Relaxed structures from a DFT study of the etch step *Ga + *AsH2 + HCl(g) → *Ga-Cl + AsH3(g) (HCl turning AsH2 into AsH3; once the site has reacted with 1 HCl) on GaAs(110), with one OH on each top Ga and one H on each top As

They can include metastable forms and reference structures, such as a clean host or a free molecule. Learned potentials proposed many of the starting structures, and made any amorphous part.

A slab (As29Cl2Ga30H23O12), relaxed in r2SCAN+rVV10 with the first 42 atoms held:
96
Lattice="11.9803 0 0 0 11.2952 0 0 0 27.5" pbc="T T F"
H 0.693 4.458 6.005
H 4.683 4.457 6.003
H 8.671 4.458 6
H 0.688 10.106 6.002
H 4.677 10.106 6
H 8.676 10.107 6.001
O 3.862 4.509 6.504
O 7.853 4.507 6.505
O 11.853 4.505 6.507
O 3.858 10.156 6.504
O 7.857 10.155 6.505
O 11.848 10.156 6.504
H 2.028 2.266 6.864
H 6.022 2.264 6.863
H 10.014 2.266 6.864
H 2.027 7.912 6.863
H 6.022 7.912 6.863
H 10.016 7.911 6.863
Ga 0.007 5.607 7.942
Ga 4 5.609 7.94
Ga 7.993 5.608 7.94
Ga 0.006 11.257 7.94
Ga 3.999 11.257 7.94
Ga 7.994 11.256 7.94
As 2.003 1.36 8.065
As 5.997 1.359 8.065
As 9.991 1.36 8.066
As 2.004 7.007 8.065
As 5.997 7.007 8.065
As 9.991 7.006 8.065
Ga 1.995 2.848 10.015
Ga 5.989 2.847 10.014
Ga 9.982 2.848 10.015
As 0 4.254 9.992
As 3.993 4.253 9.988
As 7.986 4.253 9.988
Ga 1.995 8.495 10.015
Ga 5.989 8.495 10.014
Ga 9.983 8.493 10.014
As -0.001 9.901 9.988
As 3.993 9.901 9.988
As 7.987 9.9 9.988
As 1.995 1.402 11.976
As 5.991 1.373 11.968
As 9.99 1.407 11.994
Ga 0.004 5.677 11.971
Ga 3.989 5.677 11.983
Ga 7.973 5.655 11.986
As 1.997 7.096 12
As 5.993 7.085 12.006
As 9.978 7.059 11.99
Ga 0 11.278 12.017
Ga 3.984 11.282 11.984
Ga 8.013 11.272 12.034
Ga 5.913 2.896 13.839
Ga 1.977 2.845 13.933
Ga 9.974 2.87 13.94
As -0.001 4.257 13.932
As 7.943 4.217 13.966
As 3.943 4.289 13.987
Ga 10.026 8.436 14.007
Ga 1.992 8.542 13.98
Ga 6.012 8.468 14.033
As 4.033 9.903 13.995
As 8.026 9.857 14.063
As 11.969 9.925 14.057
Cl 5.842 1.544 15.758
Ga 3.885 0.102 15.917
As 1.886 1.413 15.867
As 9.977 6.844 15.902
As 1.971 7.042 15.9
As 10.041 1.548 15.972
Ga 0.047 5.544 16.004
Ga 7.96 5.503 16.043
As 5.981 6.942 15.954
Ga 3.933 5.615 16.073
Ga 8.581 10.927 16.196
Ga 11.854 11.091 16.273
O 10.163 9.989 16.736
H 2.098 2.349 17.026
H 9.79 2.491 17.118
H 1.913 7.926 17.117
H 9.95 7.637 17.172
H 6.014 7.833 17.167
O 0.352 4.446 17.418
O 8.12 4.439 17.494
O 3.947 4.536 17.516
O 3.984 10.572 17.505
H 10.216 9.752 17.671
O 0.623 10.241 17.689
H 7.276 4.118 17.831
H 4.887 10.396 17.797
H 3.066 4.454 17.899
H 1.531 10.498 17.89
Cl 7.283 10.501 17.903
H 11.582 4.371 18.016

A slab (As29Cl2Ga30H23O12), relaxed in r2SCAN+rVV10 with the first 42 atoms held:
96
Lattice="11.9803 0 0 0 11.2952 0 0 0 27.5" pbc="T T F"
H 0.693 4.458 6.005
H 4.683 4.457 6.003
H 8.671 4.458 6
H 0.688 10.106 6.002
H 4.677 10.106 6
H 8.676 10.107 6.001
O 3.862 4.509 6.504
O 7.853 4.507 6.505
O 11.853 4.505 6.507
O 3.858 10.156 6.504
O 7.857 10.155 6.505
O 11.848 10.156 6.504
H 2.028 2.266 6.864
H 6.022 2.264 6.863
H 10.014 2.266 6.864
H 2.027 7.912 6.863
H 6.022 7.912 6.863
H 10.016 7.911 6.863
Ga 0.007 5.607 7.942
Ga 4 5.609 7.94
Ga 7.993 5.608 7.94
Ga 0.006 11.257 7.94
Ga 3.999 11.257 7.94
Ga 7.994 11.256 7.94
As 2.003 1.36 8.065
As 5.997 1.359 8.065
As 9.991 1.36 8.066
As 2.004 7.007 8.065
As 5.997 7.007 8.065
As 9.991 7.006 8.065
Ga 1.995 2.848 10.015
Ga 5.989 2.847 10.014
Ga 9.982 2.848 10.015
As 0 4.254 9.992
As 3.993 4.253 9.988
As 7.986 4.253 9.988
Ga 1.995 8.495 10.015
Ga 5.989 8.495 10.014
Ga 9.983 8.493 10.014
As -0.001 9.901 9.988
As 3.993 9.901 9.988
As 7.987 9.9 9.988
Ga 8.006 0.003 11.963
As 1.991 1.395 11.986
As 5.986 1.371 11.952
As 9.993 1.403 11.984
Ga 0.009 5.662 11.986
Ga 3.98 5.656 11.99
Ga 7.984 5.694 11.968
As 2.001 7.091 12.02
As 5.966 7.089 12.005
As 9.993 7.075 11.989
Ga 0.004 11.262 12.013
Ga 3.968 11.259 12.072
Ga 6.053 2.943 13.775
Ga 1.994 2.825 13.949
Ga 9.956 2.849 13.942
As 11.968 4.216 13.945
As 7.988 9.868 13.923
As 4.002 4.221 13.976
As 8.017 4.325 13.973
Ga 5.959 8.519 14.002
Ga 10.007 8.476 13.991
As 0.01 9.887 14.034
Ga 2.018 8.449 14.079
As 3.981 9.947 14.197
Cl 6.152 1.594 15.657
As 1.871 1.419 15.942
As 9.874 1.409 15.919
As 1.984 6.814 15.937
As 5.984 7.038 15.919
As 9.982 6.986 15.943
Ga 7.931 11.275 15.876
Ga 4.074 5.541 16.045
Ga 11.922 5.495 16.01
Ga 7.957 5.625 16.085
Ga 11.851 11.291 16.064
Ga 3.515 10.993 16.469
H 9.8 2.302 17.123
H 1.762 2.352 17.119
H 1.977 7.699 17.147
H 5.971 7.941 17.121
H 10.053 7.905 17.134
O 7.411 10.22 17.218
O 11.881 4.25 17.329
O 2.578 9.673 17.347
O 4.557 4.527 17.464
O 7.973 4.495 17.485
O 11.751 10.199 17.485
H 0.675 9.877 17.64
H 3.989 3.777 17.663
H 7.069 4.276 17.75
H 6.841 10.66 17.862
H 11.32 4.499 18.071
Cl 4.729 0.344 18.21
H 2.918 9.667 18.25
